Computed values

NbLaNaKO5 [P4/nmm] by HSE06 -> calculated bandgap energy 5.1 eV